Simulation summary

| compound | symmetry | method | result |
|---|---|---|---|
| Na3USb3Se8 | R-3m, #166 | r²SCAN+rVV10 | unsigned on-site spin magnetic moment (U, w/ SOC) 1.82 μB |
| Ta2MnAl3 | R-3m | r²SCAN | unsigned on-site spin magnetic moment (Mn, w/ SOC) 2.90 μB |
| Ba2CoPtN | P4/mmm, #123 | r²SCAN | unsigned on-site spin magnetic moment (Co, w/ SOC) 1.40 μB |
| Sn2VI6 | C2/m, #12 | r²SCAN+U+rVV10 | unsigned on-site spin magnetic moment (V, w/ SOC) 2.71 μB; net μ_spin (SOC) 3.00 μB per formula unit |
| Co3Ni2Ir2 | C2/m | r²SCAN | unsigned on-site spin magnetic moment (Co, w/ SOC) 2.06 μB; unsigned on-site spin magnetic moment (Ni, w/ SOC) 0.80 μB; unsigned on-site spin magnetic moment (Ir, w/ SOC) 0.82 μB; net μ_spin (SOC) 9.01 μB per formula unit |
| Tl4CrBr6 | P4/mnc, #128 | r²SCAN+U+rVV10 | unsigned on-site spin magnetic moment (Cr, w/ SOC) 3.57 μB |
| SrAl3CmO7 | Cmm2 | r²SCAN | abs(ms) on Cm (SOC) 6.23 μB |
| Ni2PtZn | I4/mmm, #139 | r²SCAN | unsigned on-site spin magnetic moment (Ni, w/ SOC) 0.59 μB; unsigned on-site spin magnetic moment (Pt, w/ SOC) 0.22 μB; net μ_spin (SOC) 1.27 μB per formula unit |
| HgCr2S4 | Fd-3m, #227 | r²SCAN | unsigned on-site spin magnetic moment (Cr, w/ SOC) 2.80 μB; net μ_spin (SOC) 6.00 μB per formula unit |
| KCaPu2Br8 | P2/m | r²SCAN+U | unsigned on-site spin magnetic moment (Pu, w/ SOC) 5.07 μB; net μ_spin (SOC) 10.73 μB per formula unit |
| TaNb2Te4S2 | P3m1, #156 | r²SCAN+rVV10 | unsigned on-site spin magnetic moment (Ta, w/ SOC) 0.31 μB; unsigned on-site spin magnetic moment (Nb, w/ SOC) 0.49 μB; net μ_spin (SOC) 0.65 μB per formula unit |
| Pt2O2F3 | C2/c, #15 | r²SCAN | unsigned on-site spin magnetic moment (Pt, w/ SOC) 0.23 μB |
| Ni2Pt | Pnma, #62 | r²SCAN | unsigned on-site spin magnetic moment (Ni, w/ SOC) 0.92 μB; unsigned on-site spin magnetic moment (Pt, w/ SOC) 0.37 μB; net μ_spin (SOC) 2.05 μB per formula unit |
| Sr3NpO6 | R-3, #148 | r²SCAN+U | unsigned on-site spin magnetic moment (Np, w/ SOC) 0.99 μB |
| WFeIr2 | I4/mmm | r²SCAN | unsigned on-site spin magnetic moment (W, w/ SOC) 0.19 μB; unsigned on-site spin magnetic moment (Fe, w/ SOC) 2.87 μB; net μ_spin (SOC) 2.71 μB per formula unit |
| GdPdAuSi2 | I-4m2, #119 | r²SCAN | unsigned on-site spin magnetic moment (Gd, w/ SOC) 7.08 μB |
| AuTeO4 | P21/c, #14 | r²SCAN | unsigned on-site spin magnetic moment (Au, w/ SOC) 0.33 μB |
| RbAmTe2 | P63/mmc, #194 | r²SCAN+rVV10 | unsigned on-site spin magnetic moment (Am, w/ SOC) 6.00 μB; unsigned on-site spin magnetic moment (Te, w/ SOC) 0.14 μB |
| Ti12In3Bi | Pmmm, #47 | r²SCAN | unsigned on-site spin magnetic moment (Ti, w/ SOC) 0.81 μB; net μ_spin (SOC) 13.74 μB per formula unit |
| NpCo2 | R3m, #160 | r²SCAN | unsigned on-site spin magnetic moment (Np, w/ SOC) 3.04 μB |
| RhPd14Sb | Amm2, #38 | r²SCAN | unsigned on-site spin magnetic moment (Rh, w/ SOC) 0.80 μB; net μ_spin (SOC) 3.80 μB per formula unit |
| Cs2AcUS4 | P2/m, #10 | r²SCAN+rVV10 | unsigned on-site spin magnetic moment (U, w/ SOC) 2.44 μB; net μ_spin (SOC) 2.89 μB per formula unit |
| Ta6VOs | I4/mmm | r²SCAN | unsigned on-site spin magnetic moment (V, w/ SOC) 1.01 μB; net μ_spin (SOC) 1.06 μB per formula unit |
| Na3Tl3FeO8 | C2/m, #12 | r²SCAN | unsigned on-site spin magnetic moment (Fe, w/ SOC) 3.10 μB |
| NaRhUSe3 | Cmcm, #63 | r²SCAN | unsigned on-site spin magnetic moment (Rh, w/ SOC) 0.36 μB; unsigned on-site spin magnetic moment (U, w/ SOC) 1.52 μB |
| CoRh5Ir6 | Immm, #71 | r²SCAN | unsigned on-site spin magnetic moment (Co, w/ SOC) 2.01 μB; unsigned on-site spin magnetic moment (Rh, w/ SOC) 0.12 μB |
| HfTiMnFe | F-43m, #216 | r²SCAN | unsigned on-site spin magnetic moment (Hf, w/ SOC) 0.40 μB; unsigned on-site spin magnetic moment (Ti, w/ SOC) 1.13 μB; unsigned on-site spin magnetic moment (Mn, w/ SOC) 3.11 μB; unsigned on-site spin magnetic moment (Fe, w/ SOC) 2.26 μB; net μ_spin (SOC) 2.89 μB per formula unit |
| Rb3Pa2Se5Cl2 | I4/mmm, #139 | r²SCAN+rVV10 | unsigned on-site spin magnetic moment (Pa, w/ SOC) 0.38 μB |
| TiFe4Sn | F-43m, #216 | r²SCAN | unsigned on-site spin magnetic moment (Ti, w/ SOC) 1.22 μB; unsigned on-site spin magnetic moment (Fe, w/ SOC) 2.55 μB; net μ_spin (SOC) 8.15 μB per formula unit |
| CdPaF6 | Fm-3m, #225 | r²SCAN | unsigned on-site spin magnetic moment (Pa, w/ SOC) 0.75 μB; net μ_spin (SOC) 0.95 μB per formula unit |
| RbNaNpF6 | P-31c | r²SCAN | unsigned on-site spin magnetic moment (Np, w/ SOC) 2.45 μB |
| Ce2Te4O11 | C2/c | r²SCAN+U | unsigned on-site spin magnetic moment (Ce, w/ SOC) 0.93 μB; net μ_spin (SOC) 1.98 μB per formula unit |